DFT results

[r2SCAN+rVV10] clean (0001) facet of Ru, (cyclopentadienyl)tris(dimethylamido)hafnium adsorbed on a full inhibitor layer of hexafluoroacetylacetone (enol) (bound by Hhfac → C5HO2F6* + ½ H2; 2.5 per nm²), slab cell with a surface area of 1.57 nm²: shortest distance from the molecule's H to an inhibitor's F = 2.37 Å, precursor Hf height relative to the top of the undisturbed layer (highest heavy atom) = 2.0 Å, net Bader charge of the adsorbed molecule = 0.33 e